Calculated properties

At the HSE06 (partly with r2SCAN force constants) + T-matrix and Boltzmann transport level, Si-site W in 4H-CSi in No. 186 (4H polytype, quasicubic silicon site, +2 charge state, defect density 1 × 10²⁰ cm⁻³, without phonon-electron scattering, orientational average) (remark: the same calculation in r2SCAN missed its lab check on dopants that give free carriers; the defect's scattering is probably a little low; from a small supercell, whose images affect the defect strongly) shows a relative reduction in κph (300 K) of 72 % and a thermal resistivity increment ΔW (300 K) of 5.5 m K/kW.
According to r2SCAN + T-matrix and Boltzmann transport, a N interstitial in diamond (C) (1 × 10²⁰ cm⁻³ neutral defects, each with 1 unpaired spin) (remark: this method missed its lab check; leaves out scattering by the defect's spin or reorientation) has a relative reduction in κph (300 K) of 64 % and a thermal resistivity increment ΔW (300 K) of 0.75 m K/kW.